When the band of the Ge-H stretch of GeH bonded to three Ge (2 modes per cell) at the reacting site after the step SiH2Cl2(g) → SiHCl2* + H* (at two bonded surface atoms (bare Ge and bare Ge)) on otherwise H-covered Ge(110) (1.4 nm² cell) is calculated with DFT-PBEsol (remark: the product may have lower forms), the intensity-weighted mean harmonic frequency is 1999 1/cm.

We ran r2SCAN+rVV10 on wurtzite-type ZnO with lithium substituted on 8.33% and boron on 8.33% of the cation sites (σ = 0, monodomain, single SQS configuration, Zn40Li4B4O48) and found that its clamped-ion piezoelectric stress constant e33 is -0.60 C m⁻², its internal-relaxation part of the piezoelectric stress coefficient e33 is 2.07 C m⁻² and its clamped-ion elastic modulus C33 is 334 GPa.

When a free-standing (10-11) film of 2 cation layers cut from hexagonal (P-3m1) La2O3 (indexed on a 3.9 × 3.9 × 6.1 Å cell, bare) is calculated with one-shot HSE06 on r2SCAN+rVV10 orbitals and geometries (remark: not checked against measurements; the film left that phase as it relaxed, and what it became depends on the search), the surface excess energy per unit area relative to the parent crystal, averaged over both sides is 0.644 J/m^2 and the energy relative to the bulk hexagonal (P-3m1) phase is 549.4 meV per cation.

We ran r2SCAN+rVV10 on α-PbO2-type TiO2 with 2 Zn for Ti and 2 O vacancies in 8 formula units (most stable of the configurations tested, unstressed, P1 space group) (remark: not checked against measurements; the α-PbO2-type cell is probably only metastable; the α-PbO2-type cell is partly reconstructed; the α-PbO2-type cell's phonons weren't tested) and found that its mean distance between zinc and its coordinating neighbours is 1.941 angstrom, its ECoN(Zn) is 3.9, its mean distance between titanium and its coordinating neighbours is 1.925 angstrom and its ECoN(Ti) is 5.4.

We ran r2SCAN on rescaled PBEsol geometries on an isolated [10-10] wire in vacuum, 0.86 nm in diameter, of cobalt (P63/mmc) (24 atoms per unit cell) (remark: this method missed its lab check on elements' work functions) and found that its work function is 4.37 eV.

We ran ωB97M-V//r2SCAN+rVV10 with a CCSD(T) cluster correction on the reaction H(g) + CH3* → CH2* + H2(g) (abstraction by a radical) at a surface C atom on otherwise H-covered diamond(001)-2×1 (H* on an C next to the site, 1.01 nm² cell) (remark: r2SCAN+rVV10 missed its lab check on barriers) and found that its activation barrier relative to the adsorbed state is 0.38 eV, its TS energy vs. separated reactants is 0.45 eV, its reverse activation barrier measured from the adsorbed final state is 0.68 eV and its energetic span of the reaction path, desorption included (largest rise from any state to a later one) is 0.45 eV.

We ran ωB97M-V//ωB97X-D3(BJ) on the gas-phase ion-pair formation e⁻ + SbH2(SMe) → SbH(SMe)⁺ + H⁻ + e⁻ (remark: not checked against measurements) and found that its thermodynamic energy threshold E_thr at 0 K is 9.34 eV.

We ran r2SCAN-D4//ωB97X-D3(BJ) on the gas-phase dissociative ionization e⁻ + IrCp(SMe2) → IrCp + Me2S⁺ + 2 e⁻ (remark: not checked against measurements; a ground state's spin is unsure) and found that its thermodynamic energy threshold E_thr at 0 K is 10.66 eV.

When a Ga atom (bonded to 4 O; 3.30 Å from the defect) at an O vacancy holding one H (charge -1; as H on metal; the missing O was bonded to 2 In and 2 Ga; nearest metals Ga at 2.0 Å, In at 2.2 Å, In at 2.4 Å, Ga at 2.5 Å and Ga at 3.3 Å) in In-Ga-O in the amorphous phase (In:Ga at. ratio 3:1) is calculated with HSE06 on r2SCAN geometries (remark: such values missed their lab check; a learned potential made the glass; it may ionize in a larger cell; metals trap two of the electrons, and in HSE06 such forms are almost never as stable as charge +1; includes a lasting rearrangement of the glass), the nuclear quadrupole coupling constant C_Q of ⁷¹Ga is 8.7 MHz.

When an O_C center in 4H-silicon carbide (polytype 4H, site C_h, q = +2, N_def = 1E20 cm^-3, carrier scattering excluded, direction-averaged) is calculated with PBEsol (partly with r2SCAN force constants) + T-matrix and Boltzmann transport (remark: the same calculation in r2SCAN missed its lab check on dopants that give free carriers; the defect's scattering is probably a little low), the LTC at 300 K with a 20 nm boundary MFP is 26.3 W m-1 K-1, the LTC at 300 K with a 100 nm boundary MFP is 60.2 W m-1 K-1 and the LTC at 300 K with a 1000 nm boundary MFP is 121 W m-1 K-1.

When the reaction Ti(C2H5)Br3* → TiBr3* + C2H5* on Al-terminated Al3Ti(110) is calculated with RPBE//rev-vdW-DF2 (remark: this method puts whole depositions too far uphill; the program warned about an electronic state), the ΔE_rxn (species adsorbed separately) is -0.09 eV.

We ran DFT (LDA) on Dy-substituted polar orthorhombic ZrO2 with Dy on 6.25% of cation sites and 1.56% of the O sites vacant to compensate it (σ = 0, Zr30Dy2O63 SQS (one configuration), lowest path found for P reversal of 32 f.u., no constraint on the path) (remark: not checked against measurements) and found that its ferroelectric switching barrier is 23.1 meV per formula unit.

We ran HISS on near-interfacial V_O in an amorphous HfO2/SiO2 bilayer, both layers amorphous (0.8 Å into the amorphous SiO2 from interface 1, total charge +2, reaction: H in the O vacancy + H on a nearby anion → the vacancy + H2) (remark: one path at one site in one model; an end point may not be fully relaxed; may include a change elsewhere in the stack; more than one step, with one saddle converged; the path dips below its start; the reactants have a lower arrangement; not checked against measurements) and found that its ΔE‡ (forward) is 0.38 eV.

We ran HSE06-D3(BJ)//r2SCAN+rVV10 on the reaction N-H* + SiH2(NHtBu)2 → N-SiH(NHtBu)2* + H2 (first ligand exchange) on (0001) surface of β-Si3N4 covered with NH2 (6.0 nm⁻²) and NH (6.0 nm⁻²) (calculated in a cell of 1.50 square nanometers) and found that its lowest unoccupied orbital energy of the slab on the vacuum scale after the step, once any gaseous product has left is -0.88 eV.

We ran RPBE//r2SCAN+rVV10 on the removal of one surface atom as GaBr3(g) on HBr-adsorbed a-InGaZnO4 (12.0 HBr/nm², initially bare surface) (simulation cell with a 1.16 nm² cross-section parallel to the surface) (remark: not checked against measurements; a rebuilt layer, which a real surface needn't reach; an upper bound; one patch of a glass that a learned potential made) and found that its energy cost of removal at the easiest site found, with any ligands abstracted from the surface is 0.12 eV.

We ran ωB97M-V//PBE0-D3(BJ) on the gas-phase reaction GaMe2(OtBu) → GaMe2 + OtBu (remark: not checked against measurements) and found that its BDE at 298 K is 399.4 kJ/mol, its reaction Gibbs free energy at 298 K and 1 bar is 346 kJ/mol, its reaction Gibbs free energy at 500 K and 1 bar is 307 kJ/mol and its reaction Gibbs free energy at 700 K and 1 bar is 270 kJ/mol.

We ran harmonic transition-state theory on optB88-vdW//rev-vdW-DF2 on the reaction AlH(EtCp)* → AlH* + (EtCp)* on Al/Ir-terminated IrAl(110) (remark: the same calculation in rev-vdW-DF2 missed its lab check on barriers) and found that its lg(k_fwd/s⁻¹) at 200 °C is 9.8, its lg(k_fwd/s⁻¹) at 300 °C is 10.5, its lg(k_fwd/s⁻¹) at 400 °C is 10.9 and its log10 of the reverse rate coefficient in s⁻¹ per surface site at 300 °C, for unit coverages of the reacting species is 9.1.

When the reaction Ru(dmbd)(CO)3 → Ru(dmbd)(CO)2* + CO (Ru(dmbd)(CO)3 = tricarbonyl(2,3-dimethylbutadiene)ruthenium) at a full inhibitor layer of butylphosphonic acid (bound by BuPO3H2 + OH* → PC4H10O3* + H2O; 3.4 per nm²), less one molecule per cell, on amorphous SiO2 with 4.1 OH per nm² (1.45 nm² cell) is calculated with r2SCAN+rVV10 (remark: not checked against measurements; a spectator ligand has slipped on or left its metal; one patch of a glass that a learned potential made; the slab has a lower form), the energy of the separated products relative to the separated reactants is 1.88 eV.

We ran r2SCAN-D4//ωB97X-D3(BJ) on the gas-phase ion-pair formation e⁻ + ZnH2 → ZnH⁺ + H⁻ + e⁻ (remark: not checked against measurements) and found that its thermodynamic energy threshold E_thr at 0 K is 10.70 eV.

When Be_In at the (110) APB in indium phosphide (F-43m) (after in-plane rigid-body translation from the ideal configuration, in the -1 charge state) is calculated with DFT (r2SCAN) (remark: not checked against measurements; the reference site may not be converged), the segregation energy at the site closest to the fault plane (negative = bound) is 0.130 eV and the ΔE_seg (most favorable site near the fault, negative = segregation favored) is 0.069 eV.

When Al migration by the vacancy mechanism in Ti2CN (I41/amd) (an ordered alloy, on Ti's site, paired with a vacancy of Ti) is calculated with DFT (r2SCAN), the QB(Al, TS) from Bader charge analysis is 2.48 e, the local magnetic moment on Al in the transition state is 0.0 μB, the V_rel (saddle point) is 3.5 Å³, the shortest Al–N separation in the transition-state geometry is 2.00 angstrom, the shortest Al–C separation in the transition-state geometry is 2.03 angstrom and the shortest Al–Ti separation in the transition-state geometry is 2.49 angstrom.

When the (F_O + V_O) complex in monoclinic hafnium oxide (P21/c) (3-fold Hf-coordinated O site (mean distance 2.08 Å) and 3-fold Hf-coordinated O site (mean distance 2.08 Å), total magnetic moment 0 μB for q = +3 and 1 μB for q = +2) is calculated with hybrid DFT (HSE06) (remark: the pair isn't bound at some charges; the host also self-traps holes; such values missed their lab check), the full width at half maximum of the emission band at 0 K for hole capture at charge +2 is 0.52 eV.

When the gas-phase ion-pair formation e⁻ + Sb(OMe)2 → Sb(OMe)⁻ + OCH3⁺ (rearranged) + e⁻ is calculated with B2GP-PLYP-D3(BJ)//ωB97X-D3(BJ) (remark: not checked against measurements), the thermodynamic energy threshold E_thr at 0 K is 8.97 eV.

When Mo substituting for Al at the Σ5 (210)[001] symmetric tilt grain boundary in L12 Al3Sc (2.68 solute atoms per nm²) is calculated with LAK + Landauer transport (remark: the same calculation in r2SCAN missed its lab check on pure metals' clean boundaries; may not be converged), the solute-induced increase in specific grain boundary resistance is 1.24 fΩ m², the RA is 2.80 fΩ m², the mean electron reflection probability is 61.7 % and the G/A (Landauer) is 0.2203 ×10¹⁵ S/m².

When the 6-cation-layer free-standing (100) slab of C2/m θ-Al2O3 (hkl for a 11.8 × 2.9 × 5.6 Å cell, 2×1 in-plane cell, +5 H2O per face per 33 Å²) is calculated with one-shot HSE06 on r2SCAN+rVV10 orbitals and geometries (remark: the same calculation in r2SCAN+rVV10 missed its lab check), the surface energy γ (mean of both faces, relative to the crystal and free H2O at 0 K) is -0.7 J/m^2 and the total-energy change on adsorption per H2O added to the pristine slab (negative if stabilizing) is -0.558 eV.

When a Ga atom (bonded to 4 O at 1.83 to 1.91 Å) in amorphous In-Ga-Zn oxide (In:Ga:Zn = 1:3:6) (defect-free, quenched sample 1) is calculated with HSE06 on r2SCAN geometries (remark: such values missed their lab check; a learned potential made the glass), the nuclear quadrupole coupling constant C_Q of ⁷¹Ga is 22.1 MHz.

When the reaction Ru(acac)2(CO)* → Ru(acac)2* + CO* on Ru(0001) (acac: acetylacetonate) is calculated with rev-vdW-DF2 (remark: this method missed its lab check), the energy barrier for the surface reaction from the adsorbed initial state is 0.42 eV.

When an O atom (bonded to 1 Si at 1.66 Å and 2 Hf at 2.09 to 2.17 Å; bonded to the added Si; 3.9 Å into the amorphous HfO2 from the electrode's outer plane) at Si on Hf's site (3.1 Å into the amorphous HfO2 from the electrode's outer plane) in a stack of TiN(001)/a-HfO2/TiN(001) (+5.2 O/nm²) is calculated with PBEsol ΔSCF on r2SCAN geometries (remark: atoms' shifts narrowly missed their lab check; one small model of the interface; the stack has a lower, rebuilt form; the shift's zero is unsure by a few tenths of an eV), the EB(O 1s) − ⟨EB⟩(O 1s in defect-free amorphous HfO2, 3–5.5 Å from the metal) is 0.32 eV, the initial-state term of ΔEB(O 1s) relative to the mean EB at 3–5.5 Å from the metal in defect-free amorphous HfO2 is -0.10 eV and the final-state relaxation contribution to the O 1s BE shift relative to the average for atoms 3 to 5.5 Å from the metal in pristine amorphous HfO2 is 0.42 eV.

We ran optB88-vdW on rev-vdW-DF2 geometries on an ordered monolayer of the amine C10H6F17N (R-NH2 → RNH2*, R = 1H,1H,2H,2H-perfluorodecyl) on bare monoclinic WO3(001) (remark: this kind of calculation missed its lab check) and found that its energetically most favourable coverage on a per-molecule basis, of 1.84 and 3.69 is 1.84 molecules/nm².

We ran ωB97M-V//ωB97X-D3(BJ) on AlHF2⁺ → F⁺ + AlHF in the gas phase (remark: not checked against measurements) and found that its fragmentation energy at 0 K is 12.26 eV.

When the reaction SiFI* → SiF* + I* on Si-terminated Mo3Si(110) is calculated with rev-vdW-DF2 (remark: not checked against measurements), the ΔE_rxn (species adsorbed separately) is -0.07 eV.

We ran hybrid DFT (HSE06) on an Al_In center in bixbyite indium oxide (Ia-3) (charge +1, spin 1/2, on the In site with 6 O at a mean 2.19 Å, about C2 symmetry, nucleus: O with 1 Al at 1.93 Å and 2 In at 2.33 to 2.34 Å, with the most spin, mean of 2 alike) and found that its smallest-magnitude principal value of the ¹⁷O hyperfine tensor is 11.6 MHz, its intermediate-magnitude principal value of the ¹⁷O hyperfine tensor is 13.0 MHz, its principal component of A(¹⁷O) with the largest absolute value is -211 MHz and its A_iso^core(¹⁷O) is 65.0 MHz.